| Crystal | Space group | Functional | Result |
|---|---|---|---|
| C2 K1 O6 V1 | P-1 | r2SCAN+U shifted to the HSE06 gap | photon energy hν at the 1 per micron onset of direct absorption 3.43 eV; computed absorption onset relative to the band gap 0.21 eV; photon energy hν at the 10 per micron onset of direct absorption 4.75 eV; direct absorption coefficient at 589 nm 0.00 per μm; ideal solar cell efficiency η (thickness L = 0.5 μm, direct absorption) 0.9 % |
| C16H18 | C2/c | HSE | computed E_gap 5.08 eV |